Calculated properties

tetragonal Mn₂Ni₄AlSb [P4/mmm, tetragonal] by DFT-r2SCAN => magnetic moment 1.08 μB per atom
tetragonal V₂RuBeP₂ [P4̄m2, tetragonal] by r2SCAN+rVV10 => magnetic moment 0.00 μB per atom
orthorhombic Cs₂CuAuO₂ [Imm2, orthorhombic] by HSE06+D3 => magnetic moment 0.00 μB per atom
orthorhombic MnFe₅As₃ [Amm2, orthorhombic] by DFT-PBE => magnetic moment 1.16 μB per atom
tetragonal Ag₂HgO₂ [P4₃2₁2, tetragonal] by r2SCAN+rVV10 => magnetic moment 0.00 μB per atom
orthorhombic ZnMnCrO₄ [C222₁, orthorhombic] by DFT-r2SCAN => magnetic moment 0.00 μB per atom
RbFe2TaS4 [Cm] by r2SCAN+rVV10 => magnetic moment 0.00 μB per atom
monoclinic BiAlCl₆ [P2₁, monoclinic] by r2SCAN+rVV10 => magnetic moment 0.00 μB per atom
tetragonal MnTh₃Sb₃N₃ [P4/nmm, tetragonal] by DFT-r2SCAN => magnetic moment 0.00 μB per atom
monoclinic Y₂ScAlO₆ [P2₁/c, monoclinic] by DFT-PBE => magnetic moment 0.00 μB per atom
Ca3Fe2O6 [I4/mmm] by r2SCAN+U => magnetic moment 0.00 μB per atom
tetragonal NaPt₆Zn₅ [I4/mmm, tetragonal] by DFT-r2SCAN => magnetic moment 0.00 μB per atom
hexagonal KPdSe [P6₃/mmc, hexagonal] by DFT-r2SCAN => magnetic moment 0.00 μB per atom
cubic Co₆NiIr [Fm3̄m, cubic] by DFT-r2SCAN => magnetic moment 1.64 μB per atom
tetragonal CePt₂Si₂ [P4/nmm, tetragonal] by DFT-r2SCAN => magnetic moment 0.00 μB per atom
rhombohedral K₂Sr₃O₄ [R3̄m, rhombohedral] by DFT-r2SCAN => magnetic moment 0.00 μB per atom